At the DFT-r2SCAN level, cubic KCu$_{3}$Te$_{3}$ (space group Pm$\bar{3}$n) shows a magnetic moment per atom of 0.0 μ_B/atom. According to rev-vdW-DF2, RbNaSn2P2 (space group P-3m1) has a magnetic moment per atom of 0.0 μ_B/atom. At the DFT-r2SCAN level, trigonal BaYbNi$_{2}$P$_{2}$ (space group P$\bar{3}$m1) shows a magnetic moment per atom of 0.0 μ_B/atom. According to DFT-r2SCAN, tetragonal K$_{2}$HgSnS$_{4}$ (space group I$\bar{4}$2m) has a magnetic moment per atom of 0.0 μ_B/atom. At the r2SCAN+D4 level, α-HgI2 (space group P42/nmc) shows a magnetic moment per atom of 0.0 μ_B/atom. According to DFT-r2SCAN, Li7Cu2Nb3S12 (space group P-42m) has a magnetic moment per atom of 0.0 μ_B/atom. According to DFT-HSE06, trigonal CuCd$_{4}$PS$_{3}$ (space group P3m1) has a magnetic moment per atom of 0.0 μ_B/atom. According to DFT-r2SCAN, tetragonal RbTlI$_{2}$Br$_{2}$ (space group I4mm) has a magnetic moment per atom of 0.0 μ_B/atom. At the DFT-r2SCAN level, orthorhombic Be$_{3}$Si$_{2}$B$_{2}$O$_{10}$ (space group Pbcn) shows a magnetic moment per atom of 0.0 μ_B/atom. According to r2SCAN+rVV10, RbBa2LuS4 (space group Cmmm) has a magnetic moment per atom of 0.0 μ_B/atom. According to DFT-PBEsol, hexacelsian (BaAl$_{2}$Si$_{2}$O$_{8}$) (space group P$\bar{3}$c1) has a magnetic moment per atom of 0.0 μ_B/atom. According to DFT-PBE, tetragonal CeTi$_{2}$Si$_{2}$ (space group I4/mmm) has a magnetic moment per atom of 0.0 μ_B/atom.